bismuth telluride, isolated sheet by DFT-LDA -> electron affinity 4.69 eV
O3-NaScO2 by DFT (PBE) -> calculated band gap 4.04 eV
Al4SbPAs2 (space group Pm) by GFN1-xTB (tight binding) -> volume 22.4 Å³/atom
oxygen (space group P3_221) by rev-vdW-DF2 -> hole mass (harmonic mean over directions) 3.406 m_e